crystal; system; theory; remark; result
reaction Ru(Me-amd)2(CO)2* → Ru(CH3NC(CH3)NCH2)(Me-amd)(CO)2* + H* on Ru(0001) precovered with 5.0 O per nm²; 1.59 nm² cell, Me-amd: N,N'-dimethylacetamidinate; r2SCAN+rVV10//rev-vdW-DF2; the same calculation in rev-vdW-DF2 missed its lab check on clean surfaces' barriers; "Ea from the adsorbed reactant 0.74 eV; transition-state level on the energy profile, with the gas-phase reactant as zero -2.87 eV; transition-state energy relative to that on the clean surface, both referenced to the gas phase 0.78 eV"
bond scission in MoI₂* yielding MoI* + I* on hexagonal MoSi₂(101̄1) terminated by Si atoms; -; RPBE//rev-vdW-DF2; the surface itself rearranges; Ea from the adsorbed reactant 0.33 eV
surface reaction NO(ads) → N(ads) + O(ads) on Al/Ni-terminated NiAl(110); -; rev-vdW-DF2; this method missed its lab check; Ea from the adsorbed reactant 0.24 eV
RuH(PF₃)* → RuH* + PF₃* on Al-terminated RuAl(100); -; optB88-vdW//rev-vdW-DF2; the same calculation in rev-vdW-DF2 missed its lab check; Ea from the adsorbed reactant 1.70 eV